Simulation summary

Crystal & Space group & Functional & ⟨dNN⟩ (Lu site, 4-fold coordination) [Å] \\
\hline
Ga3LuO6 & Cm & DFT (PBE) & 2.197 \\